First-principles data

hafnium zirconium oxide (HfZr3O8) (Pmmm) by LAK -> calculated band gap 4.18 eV
Cd5S4Se (R3m) by PBEsol (remark: doubtful: the differences between the cells may be largely numerical noise or rounding) -> hole mass (harmonic mean over directions) 0.289 m_e
SnSiO4 (P2_1), on the lattice of GeSiO4 by HSE06@PBE -> calculated band gap 4.32 eV
Ga2Al2N3As (Cm) by revPBE -> density of states within about 0.2 eV of the Fermi level 0.047 states/eV per atom
Ge5Sn3 (P3m1), -3% biaxial strain in the (11-20) plane by GFN1-xTB (tight binding) -> volume 26.6 Å³/atom
LaVZn2 (P4/mmm) by r²SCAN (remark: not the ground state) -> magnetic moment 0.64 μB/atom
Hf2TiMoSi4 (Pm) by SevenNet-l3i5 (machine-learned potential) -> formation energy -0.70 eV/atom
palladium phosphide (Pd3P) (I-4) by PBEsol (remark: doubtful: it includes the strain energy of another functional's geometry) -> formation energy -0.49 eV/atom
W-Mo compound WMo2 (P-3m1), +3% uniaxial strain along [0001] by PET-OMat-S (machine-learned potential) (remark: without LO-TO splitting) -> highest zone-center phonon 232 cm-1
Ni-Au compound NiAu (R-3m) by PBE -> magnetic moment 0.18 μB/atom
bismuth chloride (BiCl3), 2D sheet, on the lattice of YCl3 by PBEsol -> mean distance to the nearest neighbour 2.714 Å, height between the outermost atoms 3.138 Å, mean distance from the Bi site to its 6 nearest neighbours 2.714 Å
Ti-Nb-Al compound TiNbAl2 (P3m1) by PBE -> density of states within about 0.4 eV of the Fermi level 0.860 states/eV per atom
strontium magnesium selenide (SrMgSe2) (P4/mmm) by MACE-MPA-0 (machine-learned potential) -> formation energy -1.51 eV/atom
hafnium vanadium oxide (HfV2O6) (C222), spins ferromagnetic by PBE -> magnetic moment 0.22 μB/atom
strontium tin oxide (SrSn2O3) (P2_1/m) by PBEsol -> mean distance from the Sr site to its 4 nearest neighbours 2.454 Å
indium phosphide (InP), +2.4% uniaxial strain along [001] by PBEsol -> energy relative to the unstrained cell 2.664 meV/atom, uniaxial stress, positive in tension 1.438 GPa